Simulation summary

the gas-phase dissociative electron attachment e⁻ + ZrCpH → ZrH + Cp⁻ by r2SCAN-D4//ωB97X-D3(BJ) (remark: not checked against measurements; a ground state's spin is unsure) => 0 K thermochemical threshold energy 2.77 eV
dissociative electron attachment to gas-phase CHClBrI yielding CHBrI⁻ + Cl by r2SCAN-D4//ωB97X-D3(BJ) (remark: not checked against measurements) => 0 K thermochemical threshold energy 1.30 eV
gas-phase dissociative electron attachment e⁻ + AlMe(acac) → AlMe + acac⁻, acac: acetylacetonato by B2GP-PLYP-D3(BJ)//ωB97X-D3(BJ) (remark: not checked against measurements) => 0 K thermochemical threshold energy 1.36 eV
gas-phase dissociative ionization e⁻ + GeMe3(OH) → GeMe3⁺ + OH + 2 e⁻ by PBE0-D3(BJ)//ωB97X-D3(BJ) (remark: not checked against measurements) => 0 K thermochemical threshold energy 10.67 eV
gas-phase electron-impact dissociative ionization C2H5Br + e⁻ → CH2BrCH2⁺ (rearranged) + H + 2e⁻, parent molecule: bromoethane by r2SCAN-D4//ωB97X-D3(BJ) => 0 K thermochemical threshold energy 11.75 eV
gas-phase ion-pair dissociation e⁻ + IrHCl3 → IrCl3⁺ + H⁻ + e⁻ by ωB97M-V//ωB97X-D3(BJ) (remark: not checked against measurements; a ground state's spin is unsure) => 0 K thermochemical threshold energy 11.43 eV
electron-impact cracking of GeO(OH)2 gas to GeO(OH)⁺ + OH + 2e⁻ by PBE0-D3(BJ)//ωB97X-D3(BJ) (remark: not checked against measurements) => 0 K thermochemical threshold energy 13.15 eV
gas-phase electron-impact dissociative ionization Ag(OH) + e⁻ → OH⁺ + Ag + 2e⁻ by r2SCAN-D4//ωB97X-D3(BJ) (remark: not checked against measurements) => 0 K thermochemical threshold energy 15.31 eV
gas-phase ion-pair formation e⁻ + SiMeBr → SiBr⁺ + CH3⁻ + e⁻ by PBE0-D3(BJ)//ωB97X-D3(BJ) (remark: not checked against measurements) => 0 K thermochemical threshold energy 10.47 eV
the gas-phase dissociative ionization e⁻ + SbCl2(SH) → SbCl2⁺ + SH + 2 e⁻ by ωB97M-V//ωB97X-D3(BJ) (remark: not checked against measurements) => 0 K thermochemical threshold energy 10.89 eV
gas-phase dissociative ionization e⁻ + AsH2(OSiMe3) → AsH(OSiMe3) + H⁺ + 2 e⁻ by ωB97M-V//ωB97X-D3(BJ) (remark: not checked against measurements) => 0 K thermochemical threshold energy 16.35 eV
gas-phase ion-pair dissociation e⁻ + CHFBr2 → CHFBr⁺ + Br⁻ + e⁻ by B2GP-PLYP-D3(BJ)//ωB97X-D3(BJ) (remark: not checked against measurements) => 0 K thermochemical threshold energy 7.75 eV
dissociative ionization of gas-phase SeO2Br by electron impact to give SeOBr⁺ + O + 2e⁻ by B2GP-PLYP-D3(BJ)//ωB97X-D3(BJ) (remark: not checked against measurements) => 0 K thermochemical threshold energy 11.66 eV
the gas-phase dissociative electron attachment e⁻ + 1-C4F8 → CF3CFCFCF2⁻ + F, parent molecule: octafluoro-1-butene by B2GP-PLYP-D3(BJ)//ωB97X-D3(BJ) (remark: not checked against measurements) => 0 K thermochemical threshold energy 2.37 eV
gas-phase dissociative electron attachment e⁻ + HfCp(OH)3 → HfCp(OH)2⁻ + OH by PBE0-D3(BJ)//ωB97X-D3(BJ) (remark: not checked against measurements) => 0 K thermochemical threshold energy 5.11 eV
gas-phase electron-impact dissociative ionization Nb(O)H + e⁻ → H⁺ + NbO + 2e⁻ by B2GP-PLYP-D3(BJ)//ωB97X-D3(BJ) (remark: not checked against measurements) => 0 K thermochemical threshold energy 16.23 eV
the gas-phase dissociative ionization e⁻ + Mo(PhEt)2 → Mo(PhEt)⁺ + PhEt + 2 e⁻, PhEt: ethylbenzene by B2GP-PLYP-D3(BJ)//ωB97X-D3(BJ) (remark: not checked against measurements) => 0 K thermochemical threshold energy 9.78 eV
gas-phase dissociative electron attachment e⁻ + PhPO3H2 → C6H6O3P⁻ (SMILES [O]P(=O)(O)c1ccccc1) + H, parent molecule: phenylphosphonic acid by PBE0-D3(BJ)//ωB97X-D3(BJ) (remark: not checked against measurements) => 0 K thermochemical threshold energy 0.61 eV
gas-phase dissociative electron attachment e⁻ + HfCpCl3 → HfCpCl2⁻ + Cl by PBE0-D3(BJ)//ωB97X-D3(BJ) (remark: not checked against measurements; a ground state's spin is unsure) => 0 K thermochemical threshold energy 4.32 eV
the gas-phase dissociative electron attachment e⁻ + Mg(CF3)Cl → MgCl⁻ + CF3 by CCSD(T)//ωB97X-D3(BJ) (remark: not checked against measurements) => 0 K thermochemical threshold energy 1.25 eV
dissociative ionization of gas-phase ZnH(SiH3) by electron impact to give Zn(SiH3)⁺ + H + 2e⁻ by PBE0-D3(BJ)//ωB97X-D3(BJ) (remark: not checked against measurements) => 0 K thermochemical threshold energy 9.97 eV
the gas-phase ion-pair formation e⁻ + Ga(OiPr)2 → Ga(OiPr)⁺ + OiPr⁻ + e⁻ by PBE0-D3(BJ)//ωB97X-D3(BJ) (remark: not checked against measurements) => 0 K thermochemical threshold energy 8.58 eV
dissociative ionization of gas-phase WCl(OH) by electron impact to give W(OH)⁺ + Cl + 2e⁻ by CCSD(T)//ωB97X-D3(BJ) (remark: not checked against measurements; a ground state's spin is unsure) => 0 K thermochemical threshold energy 12.20 eV
gas-phase dissociative electron attachment e⁻ + n-C5H12 → nBu + CH3⁻, parent molecule: pentane by ωB97M-V//ωB97X-D3(BJ) (remark: not checked against measurements) => 0 K thermochemical threshold energy 3.73 eV